DFT results

At the DFT (PBE) level, intermetallic Y7Rh3 in P6_3mc shows a bulk modulus of 60 GPa. At the r2SCAN+U level, the sodium cobalt oxide Na2CoO3 in Fddd shows a formation energy of -1.40 eV per atom.